First-principles data

Task: estimate the r²SCAN result for CaMg2LaAg4 (#166).
Answer: near-Fermi-level density of states (DOS, window half-width ≈ 0.4 eV) 0.543 states/eV per atom

Q: What does SevenNet-l3i5 (machine-learned potential) give for Re_Bi in rhombohedral Bi2Se3 (on 1 of 14 sublattice sites) (remark: doubtful: it includes the strain energy of another functional's geometry)?
A: The substitutional energy is 1.63 eV.

Task: estimate the PBEsol result for the (100) facet of La4HfAs5 (#79) (film thickness 18.8 Å).
Answer: avg. NN distance r_NN 2.822 Å, separation of the film's two opposite outermost atomic planes 18.08 Å and minimum interatomic distance 2.559 Å

Q: What does r²SCAN give for Cu_Ir in Mg4IrZn (#140) (on 1 of 8 sublattice sites)?
A: The near-Fermi-level density of states (DOS, window half-width ≈ 0.4 eV) is 0.379 states/eV per atom.

Task: estimate the PBEsol result for the (11-20) facet of ordered In0.5Ga1.5NAs (#160) (film thickness 5.4 Å).
Answer: avg. NN distance r_NN 2.152 Å, separation of the film's two opposite outermost atomic planes 4.948 Å and minimum interatomic distance 1.877 Å

Q: What does r²SCAN give for Co_Ni in Pt7Ni (#225) (on 1 of 4 sublattice sites)?
A: The lattice parameter a is 7.806 Å, the avg. dopant–NN distance (12 neighbors) is 2.754 Å and the relative variation of the volume per atom is 0.176 %.

Task: estimate the r²SCAN result for Lu_V (12-fold site) in V5Se4 (#87) (on 1 of 15 sublattice sites).
Answer: lattice parameter a 9.414 Å, cell parameter along the c axis 3.328 Å, avg. dopant–NN distance (12 neighbors) 2.780 Å and relative variation of the volume per atom 2.830 %

Q: What does r²SCAN give for MnAuCuAl (#216)?
A: The near-Fermi-level density of states (DOS, window half-width ≈ 0.4 eV) is 0.325 states/eV per atom, the near-E_F spin polarization is -17.64 % and the highest spin magnetic moment among all atomic sites is 3.941 Bohr magnetons.

Task: estimate the PBEsol result for Ca substituting for La (17-fold site) in La3Ru2Zn9 (C2/m) (1 in 6).
Answer: near-Fermi-level density of states (DOS, window half-width ≈ 0.4 eV) 0.628 states/eV per atom

Q: What does HSEsol give for Mn_Fe in WFePd6 (#123) (on 1 of 4 sublattice sites) (remark: doubtful: the run may have ended in a false, metastable or unconverged electronic or spin state)?
A: The near-Fermi-level density of states (DOS, window half-width ≈ 0.4 eV) is 0.373 states/eV per atom, the near-E_F spin polarization is 12.02 %, the net magnetic moment of the simulation cell (spin only) is 19.54 Bohr magnetons and the highest spin magnetic moment among all atomic sites is 4.540 Bohr magnetons.

Task: estimate the HSE06 result for the (110) facet of Hf2CN (#129) (film thickness 11.4 Å).
Answer: calculated band gap 0.00 eV

Q: What does HSE06 give for Va_Ga (q = 0) in V6RhGa (#200) (supercell size: 32 atoms)?
A: The near-Fermi-level density of states (DOS, window half-width ≈ 0.4 eV) is 0.717 states/eV per atom.

Q: What does r²SCAN give for the (101) facet of BaFe2Si2 (#139) (film thickness 3.8 Å) (remark: doubtful)?
A: The work function φ is 4.61 eV.

Task: estimate the r²SCAN result for the (100) facet of ZrIrAs (#44) (film thickness 8.3 Å).
Answer: surface energy 1.77 J/m²

Q: What does sX-LDA give for ordered MgAl0.5In1.5Te4 (#5)?
A: The calculated band gap is 1.07 eV.

Q: What does AM05 give for V7Ge (#200)?
A: The near-Fermi-level density of states (DOS, window half-width ≈ 0.4 eV) is 1.061 states/eV per atom.

Q: What does WC give for the (100) facet of Y8RuCu2 (#12) (film thickness 8.1 Å)?
A: The calculated band gap is 0.00 eV.

Task: estimate the TASK result for Sr6Pt2Pd (#162).
Answer: near-Fermi-level density of states (DOS, window half-width ≈ 0.2 eV) 0.411 states/eV per atom

Task: estimate the r²SCAN result for the (010) facet of Na3H2I (#71) (film thickness 9.4 Å).
Answer: ionization potential (IP) 5.12 eV

Q: What does HSE06 give for the (100) facet of TaMo (#12) (film thickness 7.9 Å) (remark: doubtful: it includes the strain energy of another functional's geometry)?
A: The surface energy is 3.21 J/m².

Q: What does BEEF-vdW give for CrW7B8 (#5)?
A: The average volume per atom is 10.3 Å³/atom.

Task: estimate the WC result for Pt substituting for Co (next to 7 Si and 1 V) in VCo2Si3 (R3m) (1 in 8) (remark: doubtful: it includes the strain energy of another functional's geometry).
Answer: substitutional energy -0.42 eV

Task: estimate the PBEsol result for the (010) facet of KAuCdS2 (#13) (film thickness 16.0 Å).
Answer: calculated direct gap E_g,dir 2.238 eV

Q: What does PBEsol+DMFT give for Zr2Ti4CrN7 (#139) (remark: not the ground state)?
A: The largest screened d-shell local moment in the paramagnetic phase is 2.488 Bohr magnetons and the maximum instantaneous local moment of a d shell is 2.905 Bohr magnetons.